When ordered Sn$_{1.5}$Si$_{5.5}$C in P3m1 is calculated with PBEsol, the density of states within about 0.4 eV of the Fermi energy is 0.148 states/eV per atom, the modulus of rigidity (Hill average) is 44.19 GPa, the E$_{VRH}$ is 113.6 GPa, the C11 is 138.2 GPa, the C12 is 62.63 GPa and the C13 is 48.02 GPa.

We ran r2SCAN on Si$_\text{Co}$ in delafossite PtCoO$_{2}$ (substitution level 1/7) and found that its density of states within about 0.4 eV of the Fermi energy is 0.399 states/eV per atom.

When FeCo$_{7}$Ni$_{2}$ in P3m1 is calculated with PBEsol, the density of states within about 0.4 eV of the Fermi energy is 1.039 states/eV per atom, the DOS spin polarization near E$_{F}$ is -43.37 % and the maximum local spin moment is 2.271 Bohr magnetons.

We ran TM on Au$_{4}$Ag$_{7}$ in P-6m2 and found that its density of states within about 0.4 eV of the Fermi energy is 0.282 states/eV per atom.

We ran PBEsol on Mg$_{4}$Zn$_{3}$ in P6/mmm and found that its density of states within about 0.4 eV of the Fermi energy is 0.320 states/eV per atom.

When a neutral Ta vacancy (site 5 of 7) in Ta7NbN4 in P3m1 (48-atom cell) is calculated with HISS, the density of states within about 0.4 eV of the Fermi energy is 0.335 states/eV per atom.

When Lu substituting for Sc in LaSc2Zn in P4/mmm (1 in 16) is calculated with optPBE-vdW, the density of states within about 0.4 eV of the Fermi energy is 1.296 states/eV per atom.

When Mn$_{3}$Fe$_{5}$ in Pmm2 is calculated with LDA, the density of states within about 0.4 eV of the Fermi energy is 1.219 states/eV per atom and the maximum local spin moment is 0.047 Bohr magnetons.